Simulation summary

RuSi (Pm-3m), Ta migration by the interstitial mechanism; PBEsol on r2SCAN geometries (remark: not checked against measurements); ΔE (true interstitial − most stable form, on a host atom's site) 1.98 eV